Computed values

Mo2Ga2C(10-10) slab in P6_3/mmc, #194 by r2SCAN meta-GGA => surface energy 1.59 J/m2
Na2IrO3 in C2/m, (11-2) surface by r2SCAN meta-GGA => surface energy 1.09 J/m2
Al12Si(111) slab in Im-3, #204 by r2SCAN meta-GGA => surface energy 0.89 J/m2
MgCu3(100) slab in Pmmn, #59 by r2SCAN meta-GGA => surface energy 1.32 J/m2
Gd11LuAl20O48 in F222, (100) surface by r2SCAN meta-GGA => surface energy 1.74 J/m2
ordered GaAs0.75P0.25(331) slab in P-43m, #215 by r2SCAN meta-GGA (remark: may be polar) => surface energy 0.96 J/m2
PtSi2(331) slab in Fm-3m, #225 by r2SCAN meta-GGA => surface energy 0.95 J/m2
wolframite-type MnMoO4(11-1) slab by r2SCAN+U => surface energy 0.69 J/m2
FeCo6Al5(110) slab in Cmmm, #65 by r2SCAN meta-GGA => surface energy 2.61 J/m2
K2CrO4(013) slab in Pnma, #62, no spin by r2SCAN+rVV10 => surface energy 0.43 J/m2
ZrTi2(11-22) slab in P6/mmm, #191 by DFT-LDA => surface energy 2.12 J/m2
WC-type VN(11-20) slab in P-6m2, #187 by GGA-PBEsol => surface energy 3.68 J/m2
Ca8HfTi7O24(114) slab in I4/m, #87 by r2SCAN meta-GGA => surface energy 1.28 J/m2
Ge2Te2S(131) slab in Cmc2_1, #36 by r2SCAN+rVV10 => surface energy 0.36 J/m2
SrNdCrO4(001) slab in I4mm, #107 by r2SCAN meta-GGA (remark: may be polar) => surface energy 1.25 J/m2
Sn7RuW8O32 in C2, (11-1) surface by r2SCAN meta-GGA => surface energy 0.41 J/m2